First-principles data

Sc₄PN₃ [Pm3̄m, cubic]
functional: HSE06
remark: doubtful: the cell and its end members may not have kept one structure
excess enthalpy over a mechanical mixture of Fm3̄m ScN and Fm3̄m ScP: 391.9 meV per atom